[r²SCAN] O vacancy near the nitrided SiO2/4H-SiC interface (polar faces), 2.3 Å into the amorphous SiO2 from interface 1, the Si face, (0001), of 4H-SiC against nitrided SiO2, total charge 0, reaction: among the atoms of Si-Si + HF, a step that breaks Si-Si and F-H and forms Si-H, Si-H and Si-F (remark: one path at one site in one model; a more direct path may be much lower; not checked against measurements): energy of the transition state relative to the neutral site alone and HF in the gas = 1.60 eV